At the LAK level, cubic Cs2 F6 Hf1 in Fm-3m, cubic (remark: doubtful: it includes the strain energy of another functional's geometry) shows a formation enthalpy of -3.8 eV per atom. According to r²SCAN+D4, hexagonal Be1 P1 Rb1 in P63/mmc, hexagonal has a formation enthalpy of -0.5 eV per atom. According to PET-OMat-S (machine-learned potential), tetragonal Hf3 Rh6 Sc1 Y2 in I4mm, tetragonal has a formation enthalpy of -0.9 eV per atom. According to GAM, hexagonal At2 Ge1 in P63mc, hexagonal (remark: doubtful: it includes the strain energy of another functional's geometry) has a formation enthalpy of -0.4 eV per atom.